Simulation summary

r2SCAN gives Al$_{3}$CuY$_{3}$Ge$_{2}$(10$\bar{1}$0) (P$\bar{6}$2m, #189) (t$_{film}$ = 18.1 Å) a work function of 3.0 eV.